Simulation summary

Q: What does PET-OMat-S (machine-learned potential) give for cubic NiAg₇ (Fm3̄m, cubic)?
A: The G_VRH is 25.42 GPa, the VRH-averaged elastic modulus E is 70.25 GPa, the elastic modulus C11 is 114.9 GPa, the elastic modulus C12 is 91.54 GPa, the elastic modulus C44 is 42.48 GPa and the ν_VRH is 0.382.

Task: estimate the PET-OMAD-S (machine-learned potential) result for monoclinic La₂ScZrP₄ (P2/m, monoclinic).
Answer: G_VRH 47.83 GPa, VRH-averaged elastic modulus E 122.1 GPa, ν_VRH 0.276, longitudinal sound speed in the polycrystalline material 5.511 km/s, shear sound speed (polycrystalline) 3.063 km/s and Debye characteristic temperature from elastic data 363.0 K

Q: What does PBEsol give for Mg4VO5 (I4/m) (remark: not the ground state)?
A: The G_VRH is 118.3 GPa, the VRH-averaged elastic modulus E is 286.8 GPa, the elastic modulus C11 is 325.7 GPa, the elastic modulus C12 is 89.10 GPa, the elastic modulus C13 is 84.12 GPa and the elastic modulus C33 is 330.7 GPa.

Q: What does PET-OMat-S (machine-learned potential) give for tetragonal RbNaMg₂Sb₂ (P4mm, tetragonal)?
A: The G_VRH is 9.57 GPa, the VRH-averaged elastic modulus E is 23.71 GPa, the elastic modulus C11 is 49.92 GPa, the elastic modulus C12 is 6.93 GPa, the elastic modulus C13 is 9.27 GPa and the elastic modulus C33 is 12.70 GPa.

Task: estimate the MACE-MPA-0 (machine-learned potential) result for tetragonal Zr₅Ru₃ (P4/mmm, tetragonal).
Answer: G_VRH 57.85 GPa, VRH-averaged elastic modulus E 155.3 GPa, elastic modulus C11 275.8 GPa, elastic modulus C12 105.6 GPa, elastic modulus C13 114.1 GPa and elastic modulus C33 257.6 GPa

Task: estimate the PET-OMat-S (machine-learned potential) result for orthorhombic YbWO₄ (Cmmm, orthorhombic).
Answer: G_VRH 78.50 GPa, VRH-averaged elastic modulus E 206.3 GPa, ν_VRH 0.314, longitudinal sound speed in the polycrystalline material 5.703 km/s, shear sound speed (polycrystalline) 2.969 km/s and Debye characteristic temperature from elastic data 419.8 K

Task: estimate the PET-OMat-S (machine-learned potential) result for LaZnCd (P63/mmc).
Answer: G_VRH 18.94 GPa, VRH-averaged elastic modulus E 50.05 GPa, highest Γ-point phonon frequency of the simulation cell 149.9 cm-1, ν_VRH 0.322, longitudinal sound speed in the polycrystalline material 3.236 km/s and shear sound speed (polycrystalline) 1.660 km/s

Task: estimate the PET-OMAD-S (machine-learned potential) result for cubic Sr₂FeH₆ (Fm3̄m, cubic).
Answer: G_VRH 31.24 GPa, VRH-averaged elastic modulus E 77.37 GPa, elastic modulus C11 99.11 GPa, elastic modulus C12 24.40 GPa, elastic modulus C44 27.72 GPa and ν_VRH 0.238

Q: What does PET-MAD-S 1.6 (machine-learned potential) give for orthorhombic ordered In₀.₄Ga₀.₆N (Imm2, orthorhombic)?
A: The G_VRH is 82.16 GPa, the VRH-averaged elastic modulus E is 211.1 GPa, the ν_VRH is 0.285, the hardness (Vickers, empirical estimate) is 12.41 GPa, the longitudinal sound speed in the polycrystalline material is 6.467 km/s and the shear sound speed (polycrystalline) is 3.547 km/s.

Q: What does PET-MAD-S 1.6+D3(BJ) (machine-learned potential) give for Sn2SSe3 (C2/m)?
A: The G_VRH is 18.67 GPa, the VRH-averaged elastic modulus E is 47.36 GPa and the ν_VRH is 0.268.

Q: What does PET-OMat-S (machine-learned potential) give for CaLa3Fe4C4 (I4mm)?
A: The G_VRH is 39.10 GPa, the VRH-averaged elastic modulus E is 92.69 GPa, the highest Γ-point phonon frequency of the simulation cell is 546.6 cm-1, the mixing energy relative to CaFeC and LaFeC in the P4/nmm structure is 4.082 meV per atom and the ν_VRH is 0.185.

Q: What does MACE-MPA-0 (machine-learned potential) give for monoclinic IrPtAl₄ (C2/m, monoclinic)?
A: The G_VRH is 63.47 GPa, the VRH-averaged elastic modulus E is 170.2 GPa, the ν_VRH is 0.340, the longitudinal sound speed in the polycrystalline material is 5.285 km/s, the shear sound speed (polycrystalline) is 2.600 km/s and the Debye characteristic temperature from elastic data is 355.6 K.

Q: What does LDA give for tetragonal Ga₄PAs₂Sb (P4̄2m, tetragonal)?
A: The G_VRH is 42.43 GPa, the VRH-averaged elastic modulus E is 106.8 GPa, the elastic modulus C11 is 114.1 GPa, the elastic modulus C12 is 53.63 GPa and the elastic modulus C13 is 53.76 GPa.

Task: estimate the SevenNet-0 (machine-learned potential) result for rhombohedral CuSiAsO (R3m, rhombohedral).
Answer: G_VRH 15.70 GPa, VRH-averaged elastic modulus E 43.75 GPa, elastic modulus C11 93.84 GPa, elastic modulus C12 54.71 GPa, elastic modulus C13 53.05 GPa and elastic modulus C33 104.3 GPa

Q: What does MACE-MPA-0 (machine-learned potential) give for tetragonal CaCuRuSi₂ (I4̄m2, tetragonal)?
A: The G_VRH is 50.27 GPa, the VRH-averaged elastic modulus E is 130.4 GPa, the elastic modulus C11 is 157.4 GPa, the elastic modulus C12 is 61.57 GPa, the elastic modulus C13 is 90.29 GPa and the elastic modulus C33 is 177.1 GPa.

Q: What does PBEsol give for monoclinic CaCdAl₈O₁₄ (C2, monoclinic)?
A: The G_VRH is 43.74 GPa, the VRH-averaged elastic modulus E is 117.7 GPa, the highest Γ-point phonon frequency of the simulation cell is 907.2 cm-1, the mixing energy relative to CaAl₄O₇ and CdAl₄O₇ in the C2/c structure is 1.786 meV per atom, the ν_VRH is 0.346 and the longitudinal sound speed in the polycrystalline material is 7.462 km/s.

Task: estimate the PBEsol result for tetragonal YVSe₄ (I4₁/amd, tetragonal).
Answer: G_VRH 15.94 GPa, VRH-averaged elastic modulus E 43.35 GPa, elastic modulus C11 95.26 GPa, elastic modulus C12 17.09 GPa and elastic modulus C13 34.29 GPa

Task: estimate the PBEsol result for monoclinic ZnCdHg₂SeS₂Te (Pm, monoclinic).
Answer: G_VRH 15.95 GPa, VRH-averaged elastic modulus E 43.55 GPa, highest Γ-point phonon frequency of the simulation cell 269.6 cm-1, mixing energy relative to Cd₂Hg₂SeS₂Te and Zn₂Hg₂SeS₂Te in the Pm structure 1.641 meV per atom, ν_VRH 0.365 and longitudinal sound speed in the polycrystalline material 3.360 km/s

Task: estimate the PET-MAD-S 1.6 (machine-learned potential) result for monoclinic BaCuYSe₃ (P2₁/m, monoclinic).
Answer: G_VRH 26.15 GPa, VRH-averaged elastic modulus E 65.92 GPa, ν_VRH 0.260, longitudinal sound speed in the polycrystalline material 3.879 km/s, shear sound speed (polycrystalline) 2.208 km/s and Debye characteristic temperature from elastic data 243.1 K

Task: estimate the PBEsol result for cubic Be₄SO₇ (F4̄3m, cubic).
Answer: G_VRH 134.4 GPa, VRH-averaged elastic modulus E 330.5 GPa, elastic modulus C11 307.8 GPa, elastic modulus C12 151.8 GPa, elastic modulus C44 193.4 GPa and ν_VRH 0.230

Q: What does PET-OMat-S (machine-learned potential) give for hexagonal HfTa₂Zr₃N₆ (P6̄m2, hexagonal)?
A: The G_VRH is 150.4 GPa, the VRH-averaged elastic modulus E is 381.2 GPa, the elastic modulus C11 is 500.5 GPa, the elastic modulus C12 is 155.0 GPa, the elastic modulus C13 is 156.8 GPa and the elastic modulus C33 is 519.8 GPa.

Q: What does SevenNet-l3i5 (machine-learned potential) give for tetragonal Y₂AsO₂ (I4/mmm, tetragonal)?
A: The G_VRH is 24.30 GPa, the VRH-averaged elastic modulus E is 65.07 GPa, the elastic modulus C11 is 143.3 GPa, the elastic modulus C12 is 81.36 GPa, the elastic modulus C13 is 16.49 GPa and the elastic modulus C33 is 113.5 GPa.

Task: estimate the SevenNet-l3i5 (machine-learned potential) result for orthorhombic Cs₃RbSr₂Ca₂As₄ (Fmm2, orthorhombic).
Answer: G_VRH 5.24 GPa, VRH-averaged elastic modulus E 14.10 GPa, highest Γ-point phonon frequency of the simulation cell 185.0 cm-1, mixing energy relative to Rb₂SrCaAs₂ and Cs₂SrCaAs₂ in the P4̄m2 structure 1.438 meV per atom, ν_VRH 0.346 and longitudinal sound speed in the polycrystalline material 2.496 km/s

Q: What does MACE-MPA-0 (machine-learned potential) give for Sc2NiIn (P4/mmm)?
A: The G_VRH is 39.78 GPa, the VRH-averaged elastic modulus E is 102.3 GPa, the elastic modulus C11 is 130.0 GPa, the elastic modulus C12 is 44.15 GPa, the elastic modulus C13 is 65.36 GPa and the elastic modulus C33 is 108.5 GPa.

Q: What does MACE-MPA-0 (machine-learned potential) give for orthorhombic Y₂Zn₄AlGa₃ (C222, orthorhombic)?
A: The G_VRH is 45.86 GPa, the VRH-averaged elastic modulus E is 116.6 GPa, the highest Γ-point phonon frequency of the simulation cell is 272.0 cm-1, the mixing energy relative to YZn₂Ga₂ and YZn₂Al₂ in the I4/mmm structure is 0.225 meV per atom, the ν_VRH is 0.271 and the longitudinal sound speed in the polycrystalline material is 4.907 km/s.

Q: What does SevenNet-l3i5 (machine-learned potential) give for triclinic Mg₂Cd₂Zn₂SeS₅ (P1, triclinic)?
A: The G_VRH is 18.44 GPa, the VRH-averaged elastic modulus E is 49.84 GPa, the highest Γ-point phonon frequency of the simulation cell is 332.1 cm-1, the mixing energy relative to MgCdZnSe₃ and MgCdZnS₃ in the Cm structure is -0.002 meV per atom, the ν_VRH is 0.351 and the longitudinal sound speed in the polycrystalline material is 4.624 km/s.

Q: What does PBEsol give for cubic K₂PtF₆ (Fm3̄m, cubic)?
A: The G_VRH is 9.58 GPa, the VRH-averaged elastic modulus E is 24.81 GPa, the elastic modulus C11 is 33.54 GPa, the elastic modulus C12 is 13.55 GPa and the elastic modulus C44 is 9.31 GPa.

Q: What does PET-OMat-S (machine-learned potential) give for monoclinic CoWMo₆ (C2/m, monoclinic) (remark: not the ground state)?
A: The G_VRH is 101.3 GPa, the VRH-averaged elastic modulus E is 265.4 GPa, the highest Γ-point phonon frequency of the simulation cell is 253.2 cm-1, the ν_VRH is 0.310, the longitudinal sound speed in the polycrystalline material is 5.757 km/s and the shear sound speed (polycrystalline) is 3.021 km/s.

Task: estimate the PET-OMAD-S (machine-learned potential) result for tetragonal MgCdSn₂P₄ (I4̄, tetragonal).
Answer: G_VRH 28.17 GPa, VRH-averaged elastic modulus E 72.98 GPa, highest Γ-point phonon frequency of the simulation cell 359.6 cm-1, mixing energy relative to CdSnP₂ and MgSnP₂ in the I4̄2d structure 0.023 meV per atom, ν_VRH 0.295 and longitudinal sound speed in the polycrystalline material 4.835 km/s

Q: What does PET-MAD-S 1.6+D3(BJ) (machine-learned potential) give for Ca4TeSe3 (R-3m)?
A: The G_VRH is 33.11 GPa, the VRH-averaged elastic modulus E is 81.15 GPa, the elastic modulus C11 is 89.95 GPa, the elastic modulus C12 is 24.33 GPa, the elastic modulus C13 is 33.09 GPa and the elastic modulus C33 is 82.52 GPa.

Task: estimate the PBEsol result for triclinic Pt₄AsP₆N (P1, triclinic).
Answer: G_VRH 102.6 GPa, VRH-averaged elastic modulus E 259.3 GPa, highest Γ-point phonon frequency of the simulation cell 647.7 cm-1, mixing energy relative to Pt₂P₃N and Pt₂AsP₃ in the P21 structure 42.84 meV per atom, ν_VRH 0.264 and longitudinal sound speed in the polycrystalline material 5.747 km/s

Task: estimate the SevenNet-l3i5 (machine-learned potential) result for Ni6AgSb (P-6m2).
Answer: G_VRH 53.82 GPa, VRH-averaged elastic modulus E 146.7 GPa, elastic modulus C11 245.7 GPa, elastic modulus C12 146.6 GPa, elastic modulus C13 134.7 GPa and elastic modulus C33 282.2 GPa